Simulation summary

1. HfZrO4 in Pc, No. 7, complex formed by F replacing O and Al replacing Hf, polar orthorhombic phase, Hf and Zr in alternate (001) planes, charge -1, spin 1/2, on the O site with 2 Hf and 1 Zr at a mean 2.11 Å, about C1 symmetry, nucleus: Zr with 7 O at 2.04 to 2.30 Å, 3.55 Å from the atom with the most spin: HSE06 (remark: hardly checked against measurements for such a metal; much of the isotropic part may be the PAW potential's error; the isotropic part is numerically unsure by about 3 MHz; the orbital term is left out, and may be large; the isotropic part lacks core polarization) principal ⁹¹Zr hyperfine value (smallest in size) -8.29 MHz, principal ⁹¹Zr hyperfine value (middle in size) -9.49 MHz, principal ⁹¹Zr hyperfine value (largest in size) -10.6 MHz
2. bare Mo(110), band of the rock of CH3 bonded to three Mo (the higher in wavenumber of 2 such; one mode per cell) at the reacting site after the step Pt(MeCp)Me3 → Pt(MeCp)Me2* + Me*, 1.1 nm² cell: rev-vdW-DF2 (remark: such values missed their lab check in r2SCAN+rVV10; other bonds also changed, which the equation doesn't show; the product may have lower forms) harmonic wavenumber 660 cm-1
3. gaseous V(vinyl)4⁻, triplet, anion of: tetravinylvanadium: ωB97X-D3(BJ) zero-point energy 4.425 eV
4. the reaction CCC* → C2* + C* on Al-terminated D023-ZrAl3(110): rev-vdW-DF2 (remark: not checked against measurements) reaction energy (each species adsorbed separately) 1.42 eV
5. alpha-Al2O3, complex formed by a vacancy on the Al sublattice and Hf replacing Al, charge 0, spin 1, about C1 symmetry, nucleus: O with 4 Al at 1.85 to 2.08 Å, 2.29 Å from the atom with the most spin: DD-PBE0 on HSE06 geometries isotropic ¹⁷O hyperfine coupling a -18.2 MHz, axial ¹⁷O hyperfine coupling b (A∥ = a + 2b) -11.0 MHz, quadrupole coupling eQVzz/h of ¹⁷O 3.31 MHz, net spin on the atom (in its Voronoi cell) 0.124 electrons
6. wurtzite GaN, complex formed by Be replacing Ga and Al replacing Ga, charge 0, spin 1/2, about Cs symmetry, nucleus: N with 4 Ga at 1.95 Å, 2.99 Å from the atom with the most spin, mean of 2 alike: r²SCAN on HSE06 geometries quadrupole coupling eQVzz/h of ¹⁴N 0.24 MHz, net spin on the atom (in its Voronoi cell) 0.049 electrons
7. low quartz (SiO2), complex formed by H at an interstitial site and S replacing O, μ_tot(q = 0) = 1 μB, μ_tot(q = -1) = 0 μB, q = -1 in a metastable atomic configuration: HISS (remark: one charge is never the lowest (negative U); such values missed their lab check) vertical emission energy if radiative (electron capture at charge 0) 0.67 eV, vertical photoionization energy (electron release from charge -1) 6.07 eV, vertical emission energy if radiative (hole capture at charge -1) 2.91 eV, vertical photoionization energy (hole release from charge 0) 8.31 eV
8. (0001) GaN capped with Al2SiO5, Ga atom (bonded to 3 N at 1.91 to 1.94 Å and 1 Cl at 2.19 Å; bonded to the added Cl; 1.1 Å into the GaN from the interface at the Ga face (0001) of GaN) at a Ga dangling bond (backed by three N) with added Cl (charge 0; 0.1 Å into the GaN from the interface at the Ga face (0001) of GaN) in a stack: HSE06 ΔSCF (remark: atoms' shifts narrowly missed their lab check; one small model of the interface; includes a wider rearrangement of the stack) core-level Ga 2p binding-energy shift (relative to the same atom without the defect) 0.76 eV
9. 4H-SiC in P63mc, Si on C's site next to vanadium (V, which isn't a vacancy) on Si's site, 4H polytype, charge -1, spin 1, on the quasi-cubic site of C and the quasi-cubic site of Si, about C3v symmetry: r²SCAN on HSE06 geometries net spin on all the C atoms 0.17 electrons, net spin on all the Si atoms 0.23 electrons, net spin on all the V atoms 1.61 electrons
10. excess oxygen atom in a-Ru80P20, in one cell, at the highest saddle of the easiest endless path, with nearby atoms Ru 1.99, Ru 2.02, Ru 2.03, Ru 2.20, Ru 2.32 Å away, without zero-point energy: PBEsol on rescaled r²SCAN geometries (remark: not checked against measurements; for H in metallic glasses such barriers are mostly above the measured ones; a learned potential made the glass) activation energy of permeation (per atom, from triplet O2 gas) 0.69 eV, activation energy of diffusion 1.29 eV
11. reaction SiHN(C(CH3)(NCH(CH3)2))(CH(CH3)2)* → SiN(C(CH3)(NCH(CH3)2))(CH(CH3)2)* + H* on Ni/Si-terminated NiSi(010) (axes b < a < c): rev-vdW-DF2 (remark: not checked against measurements; the surface itself rearranges) reaction energy (each species adsorbed separately) -0.54 eV
12. O vacancy–NH complex near the amorphous SiO2/amorphous InGaZnO4 interface (model 2), depth in a-InGaZnO4 = 1.3 Å, relative to interface 2: r2SCAN (remark: one site in one model; a lower structure may be missing; the passivant doesn't stay bonded at the defect; the defect moves or rebonds away from this site; includes a wider rearrangement of the stack; an unsure charge correction; not checked against measurements) binding energy (positive if bound) relative to a free NH radical (Fermi level at mid-gap of amorphous InGaZnO4) 3.91 eV
13. RhCl* on Al/Rh-terminated RhAl(110) precovered with 5.9 AlCl/nm², cell cross-section 1.01 nm^2: rev-vdW-DF2 (remark: an adsorbed state may be short-lived) shortest bond from adsorbate Rh to surface Al 2.45 Å, shortest bond from adsorbate Rh to surface Rh 2.86 Å, shortest bond from adsorbate Cl to surface Rh 2.72 Å, Rh-Cl bond length within the adsorbate 2.30 Å
14. baddeleyite-type HfO2, complex formed by Sc replacing Hf and F replacing O, charge +1, spin 1/2, on the O site with 3 Hf at a mean 2.08 Å, about C1 symmetry, nucleus: O with 3 Hf at 2.05 to 2.12 Å, 2.72 Å from the atom with the most spin: r²SCAN on HSE06 geometries quadrupole coupling eQVzz/h of ¹⁷O 0.89 MHz, net spin on the atom (in its Voronoi cell) 0.063 electrons
15. a-As2Se3, reaction As-Se + HF → As-F + H-Se of one molecule with one As-Se bond, transition state for attack on a representative 2.4 Å As–Se bond, attacked As coordinated by 3 Se, leaving Se by 2 As at 106° to that bond: r²SCAN+rVV10 (remark: a learned potential made the glass; the highest of 2 saddles; a higher saddle may lie on the way) Bader charge of the attacked As 1.01 e, Bader charge of the leaving Se -0.07 e, Bader charge of the molecule's F -0.71 e, Bader charge of the transferred H -0.05 e
16. WO3 in P21/c, Cd on W's site: r²SCAN with HSE06 band edges lowest stable charge -4 e
17. C dangling bond with three C back-bonds near the SiO2-on-diamond(111) interface, 0.7 Å into the diamond from interface 1, total charge 0, reaction: C• + H2O → C-OH + H: r2SCAN (remark: one path at one site in one model; an end point may not be fully relaxed; not checked against measurements) energy of the initial state relative to the neutral dangling bond alone and H2O in the gas -0.27 eV, energy of the transition state relative to the neutral dangling bond alone and H2O in the gas 2.96 eV, energy of the final state relative to the neutral dangling bond alone and H2O in the gas 2.31 eV
18. HF-induced splitting of GaCl2(H2O)-OGa(OH)2(H2O) (Ga2O3 model cluster) at its Ga–O bond under aqueous conditions, 3 additional explicit water molecules, 1 M etchant, pathway in which the metal first binds the incoming group: ωB97M-V/SMD//B3LYP-D4 (remark: this method missed its lab check; the metal has fewer neighbors than in many solids, so may react far more easily than its film; the metal may hold too few waters; ωB97M-V's barriers on metals are below measured ones; forms with a further bridge, which can be much lower, were left out) Gibbs energy barrier at 25 °C (largest rise from the reactants or any minimum reached first) 21.8 kJ/mol, log10 of the Eyring rate per bond in s⁻¹ (25 °C, 1 mol/L of etchant) 9.0
19. CH3CH2I* → C2H5* + I* on Ir(111) precovered with 4.8 I/nm², cell cross-section 1.03 nm^2: harmonic transition-state theory on optB88-vdW//rev-vdW-DF2 (remark: the same calculation in rev-vdW-DF2 missed its lab check on clean surfaces' barriers; further bonds break past the saddle) log10 of the forward rate constant in s⁻¹ (200 °C) 9.9, log10 of the forward rate constant in s⁻¹ (300 °C) 10.3, log10 of the forward rate constant in s⁻¹ (400 °C) 10.7, log10 of the backward rate constant in s⁻¹ (300 °C, per site at unit coverages) 5.5
20. amorphous gallium-zinc oxide (1:1 Ga:Zn), O atom (of a hydroxyl; neighbours Ga at 1.85 Å (which has 4 O), Zn at 1.97 Å (4 O); H at 0.971 Å; 0.97 Å from the defect) at interstitial H (charge +1; as a hydroxyl; nearest metals Ga at 2.4 Å, Zn at 2.6 Å, Ga at 2.7 Å, Zn at 2.9 Å and Ga at 3.1 Å): r2SCAN (remark: such values missed their lab check; a learned potential made the glass) quadrupole coupling C_Q of ¹⁷O 6.95 MHz, field-gradient asymmetry η 0.80
21. gas-phase dissociative ionization e⁻ + PdCpH → PdH + Cp⁺ + 2 e⁻: r²SCAN-D4//ωB97X-D3(BJ) (remark: not checked against measurements) thermochemical threshold energy at 0 K 10.31 eV
22. β-Si3N4, complex formed by H at an interstitial site and Si on the N site, N site, CN = 3 (Si), d_avg = 1.73 Å, M = 0 μB (q = +2), 1 μB (q = +1), metastable at q = +1: HSE06 + one-dimensional multiphonon theory (remark: one charge is never the lowest (negative U); the pair isn't bound at some charges; such values missed their lab check badly, and real capture can be far faster) direct multiphonon capture cross-section at 300 K (hole capture at charge +1) 3.6e-23 cm², direct multiphonon capture cross-section at 450 K (hole capture at charge +1) 4.4e-22 cm², direct multiphonon capture coefficient at 300 K (hole capture at charge +1) 4.2e-16 cm³/s, activation energy of the capture cross-section near 300 K (hole capture at charge +1) 0.15 eV
23. initial complex of ScBr3 with Ga(CH3)3 on the gas-phase ligand-exchange pathway to Sc(CH3)Br2 + Ga(CH3)2Br, calculated as a singlet: PW6B95-D3(BJ)//ωB97X-D3(BJ) (remark: not checked against measurements) enthalpy at 298 K relative to the separated reactants -79.7 kJ/mol
24. aqueous cleavage of the Ge-Si bond of Ge(OH)-Si at a corner of a ten-atom cage cut from silicon and capped with H, as on a (111) face, with Si elsewhere (a cluster model of SiGe) by OH⁻, 3 additional explicit H₂O, etchant at 1 mol L⁻¹, associative reaction path: ωB97M-V/C-PCM//B3LYP-D4 (remark: this method missed its lab check; the change with temperature is unreliable; ωB97M-V's barriers for Ge and SiGe are far above those from measured etch rates) log10 of the Eyring rate per bond in s⁻¹ (80 °C, 1 mol/L of etchant) -2.3